Calculated properties

SevenNet-l3i5 (machine-learned potential) gives CdZnHgMgTe₄ (Cm, no. 8) (-1% (010) biaxial strain) a lowest Γ-point phonon frequency excluding acoustic modes (imaginary reported as negative) of 21.21 cm^-1. HSE gives K₂HgSnSe₄ (potassium mercury tin selenide) (I-42m, no. 121) (-1.5% (001) biaxial strain) a theoretical minimum vertical band gap of 2.424 eV, an E_strained − E_unstrained of 1.883 meV/atom and a mean in-plane normal stress in the tension-positive convention of -0.703 GPa. r²SCAN gives BaPtZn3 (I4mm) a cell volume per atom of 21.3 Å^3/atom. HSE predicts that Ag2Ga2S3Te (C2) has an a-axis lattice constant of 12.18 Å, a length of lattice vector b of 5.832 Å, a c-axis length of 6.050 Å, a crystallographic density Dx of 5.047 g/cm³, a nearest-neighbor distance averaged over all atoms of 2.404 Å and a lattice parameter β (conventional cell) of 117.6 degrees. PBEsol+DMFT predicts that SrAgRhH₆ (strontium silver rhodium hydride) (F-43m, no. 216) has a largest long-lived d-shell local moment in the paramagnetic state of 0.000 μB and an instantaneous d-shell moment (maximum over sites) of 1.065 μB. PET-OMat-S (machine-learned potential) predicts that Fe₂Ir₂CaSrSi₄ (C222, no. 21) has a cell volume per atom of 16.9 Å^3/atom. rVV10 predicts that MoTiS₃Te (P3m1, no. 156) (4 GPa) (remark: without LO-TO splitting) has a top zone-centre optical mode of 435 cm^-1. GGA-PBEsol predicts that AlNaSeS (C2, no. 5) has a ΔHf of -1.10 eV atom⁻¹. r²SCAN+rVV10 gives GeSiO₄ (Cmmm, no. 65) a cell volume per atom of 8.5 Å^3/atom. r²SCAN+SOC gives NbAuLi (Cmme) (remark: doubtful: it includes the strain energy of another functional's geometry) a ΔHf of -0.26 eV atom⁻¹. PET-MAD-S 1.6 (machine-learned potential) gives BeCdO2 (I-42d) (at 6 GPa) a cell volume per atom of 10.0 Å^3/atom. r²SCAN+rVV10 gives Ga2Te5 (C2/m) an effective mass of electrons of 0.42 m_e. r²SCAN gives VTiSiC3 (P3m1) (+2.4% shear strain between [11-20] and [1-100]) a N(E) within ~0.2 eV of EF of 0.397 states/eV per atom, an E_strained − E_unstrained of 2.298 meV/atom and a shearing stress of 2.662 GPa. SevenNet-0 (machine-learned potential) predicts that FePtNi₁₀ intermetallic (C2/m, no. 12) ([010] axis strained uniaxially by -0.8%) has a cell volume per atom of 11.3 Å^3/atom. PET-OMat-S (machine-learned potential) gives MgY3N (Pmmm) a compression modulus of 56 GPa. HSE gives Ni₂AuIn intermetallic (P4/mmm, no. 123) a ΔHf of -0.12 eV atom⁻¹.